First-principles data

1. diamond cubic Si (Fd-3m), Pt(Si)-Sb(Si) complex, charge +1, atom: Sb with 3 Si at 2.50 to 2.56 Å and 1 Pt at 2.55 Å, part of the defect: HSE06 ΔSCF on r2SCAN geometries (remark: such values missed their lab check, which had only other elements; one k-point can split like atoms by about 0.3 eV) Sb 3d core-level binding energy shift relative to substitutional Sb on the Si site in charge state +1 -0.54 eV
2. MgZnSe2 (P-4m2), P on Se's site, an ordered alloy: HSE06 hybrid DFT (remark: a further charge may be stable; not checked against measurements) q_min (lowest stable charge state) -1 e
3. reaction Ni(CH2CHCH)(Cp)* → Ni(Cp)* + CH2CHCH* on Ni-terminated δ-Ni2Si(100) (axes b < a < c): harmonic transition-state theory on rev-vdW-DF2 (remark: this method missed its lab check on barriers; an adsorbate's ring lies on the surface, and has nearly left its metal) log10(kf/s⁻¹) at 200 °C 9.3, log10(kf/s⁻¹) at 300 °C 10.0, log10(kf/s⁻¹) at 400 °C 10.5
4. amorphous SiOCN with 11% H (modelled as Si40O40N18C10H14), reaction Si-O + HCl → Si-Cl + H-O of one molecule with one Si-O bond, at one 1.63 Å bond picked for a low transition state and for a low product, with the attacked Si bonded to 4 O, and the leaving O to 2 Si at an angle of 144° to the bond: PBE0-D3(BJ) on r2SCAN+rVV10 geometries (remark: not checked against measurements; the glass is a bond-switching model) relative energy ΔE of the reactant complex (free gas + empty glass = 0) -0.55 eV
5. amorphous InZnO_x (In/Zn = 1/3), O atom (bonded to 1 In and 3 Zn at 1.95 to 2.14 Å), defect-free, quenched sample 6: LAK on r2SCAN geometries (remark: such values missed their lab check; a learned potential made the glass) ¹⁷O quadrupolar coupling constant C_Q -2.31 MHz
6. TaCl5 adsorbed on a silicon-terminated TaSi2(10-12) slab precovered with 13.8 hydrogen atoms per nm², 1.53 nm² cell: rev-vdW-DF2 Bader net charge Q_ads -0.17 e, ΔΦ (after minus before adsorption) 0.47 eV, highest unscaled harmonic adsorbate frequency ω_max 384 cm⁻¹
7. amorphous phase of In-Ga-Zn-O with 2:1:1 cation stoichiometry, metal atom (of those within 4 Å) whose 1s level changes most at an O vacancy (charge +2): r2SCAN meta-GGA (remark: such values missed their lab check, which had only other elements; a learned potential made the glass; some sites include a lasting rearrangement of the glass) mean absolute nuclear quadrupole coupling constant C_Q of indium-115 across 17 sites where that atom is indium 284 MHz, smallest absolute ¹¹⁵In quadrupole coupling constant C_Q among 17 sites where the atom is In 162 MHz, largest absolute ¹¹⁵In quadrupole coupling constant C_Q among 17 sites where the atom is In 467 MHz, 1σ spread in the magnitude of C_Q(¹¹⁵In) across 17 In sites 98 MHz, mean abs(C_Q) of ¹¹⁵In bonded to 5 O (9 sites) 265 MHz
8. amorphous In-Ga-Zn oxide (In:Ga:Zn = 2:3:1), In atom (bonded to 5 O at 2.07 to 2.34 Å), defect-free, quenched sample 8: LAK on r2SCAN geometries (remark: such values missed their lab check, which had only other elements; a learned potential made the glass) quadrupole coupling constant C_Q of ¹¹⁵In 297 MHz
9. CrO2Cl2 + CH3OH → Cr(OHCH2O)(OH)Cl2 (addition, gas phase): r2SCAN-D4//ωB97X-D3(BJ) (remark: not checked against measurements) ΔHr(T = 298 K) -147.8 kJ/mol
10. bare Pd(111), C atom (bonded to 2 H and 2 C; one of 2 alike) of intact adsorbed Ru(EtCp)2, coverage 0.95 per nm²: PBEsol ΔSCF on r2SCAN+rVV10 geometries (remark: not checked against measurements; partly dissociated, with a bond stretched by over 18%) core-level C 1s binding-energy shift (relative to C bonded to 2 H and 2 C in gaseous Ru(EtCp)2, after adding the adsorbate-free surface's work function) -0.57 eV
11. wurtzite AlN (P63mc), Si on Al's site next to Ti on Al's site, charge -1, spin 3/2, about C1 symmetry, nucleus: Al with 4 N at 1.82 to 1.91 Å, 3.32 Å from the atom with the most spin: PBEsol on HSE06 geometries (remark: the isotropic part lacks core polarization) ²⁷Al isotropic hyperfine coupling constant 10.4 MHz, ²⁷Al anisotropic hyperfine constant b (A∥ = a + 2b) 0.34 MHz
12. reaction Cu(hfac)* + H* → Cu* + Hhfac* on Al/Cu-terminated η2-CuAl(001) (axes b < c < a), Hhfac: hexafluoroacetylacetone (enol), hfac: hexafluoroacetylacetonate: optB88-vdW//rev-vdW-DF2 (remark: this method puts whole depositions too far uphill) ΔE_rxn (species adsorbed separately) 0.52 eV
13. WS2, recoiling W atom, 2H polytype, bonded to 6 S, 150-atom cell at 0 K, at r2SCAN+rVV10's lattice, kicked about 3° off the line of one of its bonds, away from that neighbour, 42° from pointing at a bonded neighbour, 47° from the c axis, on a line that passes 1.3 Å from the S atom 3.8 Å ahead, one trajectory after a recoil of 20.6 eV: r2SCAN molecular dynamics distance between the recoiling atom and its original site 93.05 fs into the recoil 2.57 Å, distance between the recoiling atom and its original site 142.19 fs into the recoil 3.16 Å, distance between the recoiling atom and its original site 209.08 fs into the recoil 3.65 Å, distance between the recoiling atom and its original site 316.09 fs into the recoil 3.05 Å, distance between the recoiling atom and its original site 470.03 fs into the recoil 2.72 Å, distance between the recoiling atom and its original site 708.54 fs into the recoil 3.12 Å
14. gaseous SiPh(OMe)3, name: trimethoxy(phenyl)silane: binary-encounter-Bethe (BEB) theory on G0W0 levels//ωB97X-D3(BJ) (remark: this method missed its lab check) maximum of the total ionization cross section σ_ion(E) for electron collisions 31.1 Å²
15. Si_2O≡Si• center near the interface in model 2 of HfO2/SiO2 on Si(001), 0.5 Å into the Si from interface 4, the lower (001) face of Si against SiO2, total charge 0, reaction: Si-H → H in one of that atom's back bonds: HSE06 + transition-state theory with a kT/h prefactor (remark: one path at one site in one model; this method missed its lab check) order of magnitude, log10(k/s⁻¹), of the forward rate with zero-point vibrational energy correction at 125 °C -12.2, order of magnitude, log10(k/s⁻¹), of the forward rate with zero-point vibrational energy correction at 400 °C -1.7
16. OH-terminated a-Al2O3, reconstructed, then dosed with HF at 1.8 nm⁻², recoil ejection of AlF2 from the surface, kick along the outward normal to the group AlF2 as a whole, which has 2 Al-O bonds to the surface and whose Al lies 1.68 Å below the highest atom, 1.11 nm² cell at 0 K, one trajectory after a recoil of 18.77 eV, the departing fragment being the kicked atoms with any ligands that hung on them, less any that have broken away: r2SCAN molecular dynamics (remark: may be off, as the trajectory didn't conserve energy well; a learned potential made the glass) upward displacement of the departing fragment at t = 7.25 fs 0.53 Å, upward displacement of the departing fragment at t = 14.61 fs 1.05 Å, upward displacement of the departing fragment at t = 22.21 fs 1.54 Å, upward displacement of the departing fragment at t = 30.25 fs 2.01 Å, upward displacement of the departing fragment at t = 40.46 fs 2.56 Å, upward displacement of the departing fragment at t = 50.96 fs 3.05 Å